Calculated properties

CdTi2 (I4/mmm) / rVV10 / formation energy -0.06 eV/atom
MoTaS2Se2 (P3m1) / DFT-LDA (remark: doubtful: it includes the strain energy of another functional's geometry) / formation energy -0.95 eV/atom